At the hybrid DFT (HSE06) level, GeBrCl [C2/m] shows a calculated least direct gap of 3.27 eV.

According to DFT (r2SCAN), Sc<sub>3</sub>Ti<sub>2</sub>Sn<sub>3</sub> [P6<sub>3</sub>/mcm] has an energy of formation of -0.64 eV per atom.

At the r²SCAN+U level, Rb<sub>3</sub>K<sub>2</sub>Fe<sub>2</sub>F<sub>9</sub> [C2/c] shows a largest atomic moment of 3.45 μB, a magnetisation of 0.00 T and a lead of parallel spins over the best other order of -29 meV per magnetic atom.

At the DFT (r2SCAN) level, perovskite potassium trifluorocuprate(II) [I4/mcm] shows a spin polarisation of a current along its best direction of 0.0 %, a largest altermagnetic splitting of 0.00 eV, a mean altermagnetic splitting of 0.000 eV and a lead of the best altermagnetic order over the best other of -30.9 meV per magnetic atom.

At the DFT (PBE) level, LuPdGa [P-62m] shows a density of 10.17 g/cm³, an energy above competing phases of 8 meV/atom, a cohesive energy of 4.36 eV/atom and a states at Fermi level of 0.73 per eV per atom.

At the DFT (r2SCAN) level, La<sub>3</sub>C<sub>14</sub> [C2/m] shows a volume of 12.1 Å³ per atom.

According to DFT (r2SCAN), GdNi5 [P6/mmm] has a bulk modulus of 163 GPa.

According to r²SCAN+rVV10, stannite AZTS has an energy of formation of -0.47 eV per atom.